DFT results

- VCr₂S₆ [P3̄1m]: r²SCAN+rVV10 (remark: doubtful: the cell and its end members may not have kept one structure) energy of mixing from VS2 and CrS2 in the P-3m1 structure -2.372 meV/atom